Q: What does r²SCAN+rVV10 give for BaIrSb<sub>2</sub> [Cmcm]?
A: The ρ is 8.78 g/cm³, the energy relative to the most stable decomposition products is -2 meV atom⁻¹, the cohesive energy of the solid is 4.61 eV atom⁻¹ and the density of states at the Fermi energy is 0.38 per eV per atom.

Task: estimate the r²SCAN result for InAl<sub>3</sub>N<sub>4</sub> [Cm].
Answer: ρ 4.50 g/cm³, energy relative to the most stable decomposition products 85 meV atom⁻¹ and cohesive energy of the solid 5.20 eV atom⁻¹